monoclinic In2GaAlO6 (space group Cm), (010) in-plane biaxial strain of -0.5% by r²SCAN => distance from oxygen to the furthest atom in its first coordination sphere 2.180 Å, lattice strain perpendicular to the (010) planes 0.322 %
Hf3ZrFe8 (space group R3m) by PBEsol => near-Fermi-level density of states (DOS, window half-width ≈ 0.4 eV) 0.913 states/eV per atom, spin polarization around the Fermi energy -13.24 %, largest single-site spin moment (m_max) 1.770 μB
KLaZrSnO6 (space group P-421m) by PBEsol => formation enthalpy -2.8 eV/atom
trigonal MgCdHg2Se4 (space group P3m1), (0001) biaxial strain, ε∥ = -3%, ε⊥ = 0 by r²SCAN => avg. NN distance rNN 2.589 Å, min. Mg–1NN distance 2.528 Å, distance from magnesium to the furthest atom in its first coordination sphere 2.548 Å
tetragonal Ti3Ta5 (space group P4/mmm) by PBEsol => near-Fermi-level density of states (DOS, window half-width ≈ 0.2 eV) 1.870 states/eV per atom
pyrite-type PbO2 (space group Pa-3), -1% biaxial strain in the (001) plane by WC => calculated Eg 0.0 eV [measured: unstrained PbO2 (β, P42/mnm): optical gap 1.7 eV]
orthorhombic NbCu2CoAl2 (space group Pmma), uniaxial strain ∥ [010]: -2% by r2SCAN+rVV10 => cell volume per atom 13 Å³ per atom
hexagonal Mo2AlN (space group P6_3/mmc) by PET-OMat-S (machine-learned potential) => cell volume per atom 13 Å³ per atom
TiRhCoCu (space group F-43m) by MACE-MPA-0 (machine-learned potential) => bulk modulus B0 188 GPa
cubic ordered Zr0.5Ti0.5Co (space group Fm-3m), (111) in-plane biaxial strain of -0.8% by r²SCAN => net magnetic moment μ 0.5 μB per atom
LaCrO4 (space group I41/a) by r²SCAN => near-Fermi-level density of states (DOS, window half-width ≈ 0.4 eV) 0.289 states/eV per atom, spin polarization around the Fermi energy 99.98 %, largest single-site spin moment (m_max) 0.979 μB
cubic SrSnO3 (space group Pm-3m), +1.5% biaxial strain in the (111) plane by GLLB-SC (remark: doubtful) => reciprocal of the direction-averaged inverse hole effective mass 1.375 m0
Y2ScInO6 (space group R-3) by LDA (remark: doubtful: it includes the strain energy of another functional's geometry) => formation enthalpy -3.3 eV/atom
monoclinic InGaAl3Sb5 (space group Cm), (001) in-plane biaxial strain of +0.8% by PBEsol => cell volume per atom 30 Å³ per atom
YNi2Pb (space group P63/mmc) by PET-OMat-S (machine-learned potential) => elastic stiffness constant C44 44.19 GPa, VRH Poisson's ratio 0.318, polycrystalline longitudinal elastic wave velocity vl 4.057 km s⁻¹, shear sound speed (polycrystalline) 2.095 km s⁻¹, Debye temperature ΘD from the average sound velocity 264.7 K
trigonal BaAl2Hf2O8 (space group P-3) by LAK => reciprocal of the direction-averaged inverse hole effective mass 4.896 m0
tetragonal Na2AgAsS4 (space group I-4) by PET-MAD-S 1.6 (machine-learned potential) => lowest optical-branch frequency at the BZ center (negative for an imaginary mode) 36.40 cm⁻¹
tetragonal Pt5NiP (space group P4/mmm) by PBEsol => net magnetic moment μ 0.0 μB per atom
rhombohedral ordered Mg0.8Zn0.2Se (space group R-3m), lattice fixed to that of Cd4ZnSe5 by HSE06 => calculated Eg^dir 2.108 eV
tetragonal Zr2MnIr2NiAl2 (space group P-4m2) by r²SCAN => formation enthalpy -0.7 eV/atom
tetragonal MgCoPt2B (space group P4/mmm) by LDA (remark: doubtful: the cell is unstable against strain in DFT) => elastic stiffness constant C11 420.1 GPa, elastic stiffness constant C12 109.2 GPa, elastic stiffness constant C13 108.1 GPa, elastic stiffness constant C33 357.9 GPa, elastic stiffness constant C44 69.50 GPa
rhombohedral RaSnCl6 (space group R-3) by HSE06 => bulk modulus B0 16 GPa
cubic Rh7Ag (space group Fm-3m) by GFN1-xTB (tight binding) (remark: without LO-TO splitting) => highest Γ-point phonon frequency 218 cm⁻¹
rhombohedral Nb4Mo2Co7 (space group R3m), (0001) in-plane biaxial strain of +3.6% by BEEF-vdW => net magnetic moment μ 0.2 μB per atom
SnPt2S2Se4 (space group P3m1), -1.2% uniaxial strain along [1-100] by rev-vdW-DF2 => cell volume per atom 22 Å³ per atom
TaPt3Se8 (space group C2/m) by HSE06+D3(BJ) => cell volume per atom 20 Å³ per atom
trigonal Ru7Rh2Ni (space group P3m1) by r²SCAN => calculated Eg 0.0 eV
tetragonal Cu9Cd2Ge (space group P4/mmm) by MACE-MPA-0 (machine-learned potential) => Voigt–Reuss–Hill shear modulus 38.71 GPa, isotropic Young's modulus in the Voigt–Reuss–Hill (VRH) scheme 104.2 GPa, elastic stiffness constant C11 142.8 GPa, elastic stiffness constant C12 98.10 GPa, elastic stiffness constant C13 99.51 GPa, elastic stiffness constant C33 137.4 GPa
cubic SiC2N4 (space group Pn-3m), (111) in-plane biaxial strain of +3.6% by HSE06 => cell volume per atom 20 Å³ per atom
monoclinic TiAu6In (space group C2/m) by optB88-vdW (remark: doubtful: it includes the strain energy of another functional's geometry) => formation enthalpy -0.2 eV/atom
tetragonal K2HgGeSe4 (space group I-42m) by MACE-MPA-0+D3(BJ) (machine-learned potential) => bulk modulus B0 26 GPa
orthorhombic CrCo5 (space group Cmmm) by MACE-MPA-0 (machine-learned potential) => lowest optical-branch frequency at the BZ center (negative for an imaginary mode) 150.7 cm⁻¹